Computed values

MACE-MPA-0+D3(BJ) (machine-learned potential) predicts that HfPtS4 (No. 10) (ε = -4.5% along [001], all other strain components zero) (remark: without LO-TO splitting) has a top zone-centre optical mode of 358 cm⁻¹.

PW91 predicts that MoReSe4 (No. 187) has an average DOS within approximately ±0.2 eV of the Fermi level of 0.546 states/eV per atom, a DOS spin polarization near E_F of 20.45 % and a maximum local spin moment of 0.442 μB.

GGA-PBE gives In2Ag3Bi2 (No. 12) an average DOS within approximately ±0.2 eV of the Fermi level of 0.395 states/eV per atom.

r²SCAN gives a 2D sheet of cadmium bromide an EA of 3.70 eV.

LDA gives Ta2O5 (Cmmm) a longest O–neighbour distance in the first coordination sphere of 2.179 Å.

GGA-PBE gives IrCoAl2 (No. 4) a volumetric mass density of 9.485 g/cm^3, a nearest-neighbor distance averaged over all atoms of 2.440 Å, a cell length a of 4.731 Å, a length of lattice vector b of 4.761 Å, a unit-cell edge length c of 4.743 Å and a cell angle beta (conventional cell) of 90.34 °.

PET-OMAD-S (machine-learned potential) predicts that tantalum nitride (No. 186) has a lowest ω_opt(Γ) (< 0 if imaginary) of 106.1 cm⁻¹.

PET-OMAD-S (machine-learned potential) predicts that TaNb2P3 (No. 187) has a cell volume per atom of 15.5 Å³ per atom.